First-principles data

- (100) Sn3In8 surface (C2/m, no. 12), film thickness 5.1 Å: r2SCAN meta-GGA surface energy σ 0.35 J m⁻²
- Ta2Mo2C3 (C2/m), (001) surface, 10.4 Å film: r2SCAN meta-GGA work function φ 3.87 eV
- Ag4ScLuO8 (I-4, no. 82): optB88-vdW (remark: doubtful: it includes the strain energy of another functional's geometry) energy relative to the composition-weighted average of ScAg2O4 and LuAg2O4 in their I41/a forms 2.129 meV/atom
- Zn3S2Se (P3m1, no. 156), neutral zinc vacancy (next to 4 S), supercell size: 24 atoms: DFT-LDA (remark: doubtful: the moment doesn't fit the electron count, so bands are partly filled on this k-mesh) net spin magnetisation per cell 0.686 μ_B, maximum local spin moment 0.139 μ_B
- CuHfSc (I4mm, no. 107): r2SCAN+D3(BJ) average DOS within approximately ±0.4 eV of the Fermi level 1.121 states/eV per atom
- Y4ZnSe3 (I4/mmm), neutral Se vacancy (site 1 of 2), 32-atom cell: HSE06 hybrid DFT average DOS within approximately ±0.4 eV of the Fermi level 0.411 states/eV per atom
- (10-10) Ga3Co2RhZr3 surface (P-62m, no. 189), film thickness 12.0 Å: PET-OMat-S (machine-learned potential) surface energy σ 1.89 J m⁻²
- Bi2Ba5O2 (C2/m, no. 12): r2SCAN+D3(BJ)-ATM electron effective mass m* 0.77 m_e
- (110) AgMgCl3 surface (P2_1/m, no. 11), film thickness 13.1 Å: DFT-LDA VBM depth below vacuum 6.95 eV
- Al2WTi3C2 (P3m1, no. 156): r2SCAN meta-GGA calculated band-gap energy 0.00 eV
- (001) AlCoTi surface (Cmcm, no. 63), film thickness 8.0 Å: HSE06 hybrid DFT calculated band-gap energy 0.00 eV
- In2CoFeTi4 (P-1, no. 2): HSE06 hybrid DFT average DOS within approximately ±0.4 eV of the Fermi level 0.561 states/eV per atom
- CaInCl3 (Cmcm), neutral Cl vacancy (site 2 of 2), 30-atom cell, from the pure elements: rVV10 E_f 4.36 eV
- MgZn4O5 (Immm), (010) surface, 4.3 Å film: HSE06 hybrid DFT avg. NN distance rNN 2.107 Å, extent of the slab's atomic coordinates along the surface normal 2.192 Å, separation of the closest pair of atoms 2.073 Å
- Ni5Si (P-62m, no. 189), manganese substitutional on nickel (next to 9 Ni and 3 Si), 1 out of 30: r2SCAN meta-GGA (remark: doubtful) energy of substitution -0.46 eV
- Cu3CaSi2Ge2O12 (C2/m, no. 12): r2SCAN+rVV10 volume 8.8 Å3/atom
- Rb2HfClBr5 (I4mm): HSE06 hybrid DFT calculated maximum gap around the Fermi energy 4.355 eV, calculated energy gap between occupied and unoccupied states 4.355 eV
- BiNiF5 (C2/c, no. 15), silicon substitutional on bismuth, 1 out of 4: PBEsol+DMFT (remark: not the ground state) maximum dynamically screened moment of a d shell in the paramagnetic state 1.945 μ_B, max. instantaneous d moment 1.960 μ_B
- eta-Ta2N3: HSE06 hybrid DFT calculated band-gap energy 0.00 eV
- MgSc2GeO6 (R3): DFT (PBEsol) elastic tensor component C13 93.91 GPa, elastic tensor component C33 234.2 GPa, elastic tensor component C44 84.18 GPa, Poisson's ratio (Voigt–Reuss–Hill average) 0.284
- Mo3Si5C8 (R3m, no. 160): TPSS average DOS within approximately ±0.4 eV of the Fermi level 0.359 states/eV per atom
- lead tetragermanate (PbGe4O9) (P-6c2, no. 188): HSE06+BSE exciton binding energy (lowest direct state) 0.578 eV, refractive index at 589 nm including excitonic effects 2.005; vs expt.: PbGe4O9 (otjisumeite): refractive index = 1.943 (single crystal, at 589 nm, greatest principal value)
- Al3InAs3Sb (P1, no. 1): HSE06 hybrid DFT calculated maximum gap around the Fermi energy 1.500 eV, calculated energy gap between occupied and unoccupied states 1.500 eV
- AgAuK2O4 (Pm, no. 6), copper substitutional on silver, 1 out of 4: r2SCAN+D3(BJ)-ATM calculated maximum gap around the Fermi energy 0.961 eV, calculated energy gap between occupied and unoccupied states 0.961 eV
- HgCs (P-1, no. 2): vdW-DF3-opt1 (remark: doubtful: it includes the strain energy of another functional's geometry) formation energy from the elements -0.27 eV per atom
- Te4O9 (R-3, no. 148), palladium substitutional on tellurium (6-fold site), 1 out of 8: HSE06 hybrid DFT (remark: doubtful: it includes the strain energy of another functional's geometry) energy of substitution 6.42 eV
- (11-20) HfBaP2 surface (R-3m, no. 166), film thickness 7.8 Å: HSE06 hybrid DFT calculated band-gap energy 0.88 eV
- (110) Cu2Ag3 surface (I4/mmm, no. 139), film thickness 4.0 Å: HSE06 hybrid DFT (remark: doubtful: it includes the strain energy of another functional's geometry) surface energy σ 1.00 J m⁻²
- Sn2AuAgSb2 (Pca2_1, no. 29): PET-MAD-S 1.6 (machine-learned potential) bulk modulus B0 68 GPa
- Ag7Pd2 (P-62m, no. 189), cadmium substitutional on silver (13-fold site), 1 out of 21: SOGGA average DOS within approximately ±0.4 eV of the Fermi level 0.331 states/eV per atom
- Mo2WSn2S10 (P1, no. 1): HSE06 hybrid DFT calculated maximum gap around the Fermi energy 0.753 eV, calculated energy gap between occupied and unoccupied states 0.753 eV
- Al5PtMg (P4/mmm, no. 123), neutral aluminum vacancy (12-fold site), 28-atom supercell, elemental reference states: r2SCAN meta-GGA (remark: doubtful) E_f 1.58 eV